When V2AlAs3 in Amm2 is calculated with r2SCAN+rVV10, the theoretical density is 5.32 g/cm3, the energy above the convex hull of competing phases is 66 meV atom⁻¹, the E_coh is 4.38 eV per atom and the electronic density of states at the Fermi level N(EF) is 0.20 per eV per atom.